Calculated properties

We ran RPA, on RPBE's structures on the (0 0 1) surface of NiRh$_2$Bi$_6$ in #8 (sites: 1) and found that its O adsorption energy (RPA) is 1.22 eV, its OH adsorption energy (RPA) is 0.68 eV and its adsorption energy difference (O minus OH) in the random phase approximation is 0.54 eV.

When the (0001) surface of Pd$_2$CuAg in #166 (sites: 1) is calculated with RPA, on RPBE's structures, the O adsorption energy (RPA) is 1.28 eV, the OH adsorption energy (RPA) is 0.73 eV and the adsorption energy difference (O minus OH) in the random phase approximation is 0.55 eV.

When the (0 0 1) surface of TiPt$_5$Si in #123 (sites: 1) is calculated with RPA, on RPBE's structures, the O adsorption energy (RPA) is 0.55 eV, the CO adsorption energy (RPA) is -0.86 eV and the adsorption energy difference (O minus CO) in the random phase approximation is 1.42 eV.

When the (10-10) surface of NiAs-type PdTe (sites: 1) is calculated with RPA, on RPBE's structures, the O adsorption energy (RPA) is 2.36 eV, the OH adsorption energy (RPA) is 1.11 eV and the adsorption energy difference (O minus OH) in the random phase approximation is 1.24 eV.

When the (0 0 1) surface of Pd$_2$Cu$_8$AgAu$_{13}$ in #99 (sites: 1) is calculated with RPA, on RPBE's structures, the O adsorption energy (RPA) is 2.37 eV.

When the (112) surface of Pd5GaAs in P4/mmm (sites: 1) is calculated with RPA, on RPBE's structures, the O adsorption energy (RPA) is 0.85 eV.

We ran RPA, on RPBE's structures on the (1 1 1) surface of Pd$_2$AgHg in #123 (sites: 1) and found that its O adsorption energy (RPA) is 1.88 eV, its OH adsorption energy (RPA) is 0.80 eV and its adsorption energy difference (O minus OH) in the random phase approximation is 1.08 eV.

We ran RPA, on RPBE's structures on the (0 0 1) surface of Pd$_4$Ag$_3$Hg in #63 (sites: 1) and found that its O adsorption energy (RPA) is 1.36 eV, its OH adsorption energy (RPA) is 0.58 eV and its adsorption energy difference (O minus OH) in the random phase approximation is 0.78 eV.

When the (0 1 0) surface of NbGaSi in #63 (sites: 1) is calculated with RPA, on RPBE's structures, the O adsorption energy (RPA) is -0.46 eV.

We ran RPA, on RPBE's structures on the (0001) surface of BiPdTe in #156 (sites: 1) (remark: relaxed again to a volume 10% larger than its try's) and found that its O adsorption energy (RPA) is 1.50 eV, its OH adsorption energy (RPA) is 0.65 eV and its adsorption energy difference (O minus OH) in the random phase approximation is 0.85 eV.

When the (1 0 0) surface of RhGeTe in #14 (sites: 1) is calculated with RPA, on RPBE's structures, the O adsorption energy (RPA) is 1.07 eV, the OH adsorption energy (RPA) is 0.68 eV and the adsorption energy difference (O minus OH) in the random phase approximation is 0.39 eV.

We ran RPA, on RPBE's structures on the (1 0 0) surface of RhBiSb in #14 (sites: 1) and found that its O adsorption energy (RPA) is 1.14 eV, its OH adsorption energy (RPA) is 0.52 eV and its adsorption energy difference (O minus OH) in the random phase approximation is 0.62 eV.

When the (0001) surface of PtTe in #166 (sites: 1) is calculated with RPA, on RPBE's structures, the O adsorption energy (RPA) is 2.19 eV, the OH adsorption energy (RPA) is 0.99 eV and the adsorption energy difference (O minus OH) in the random phase approximation is 1.19 eV.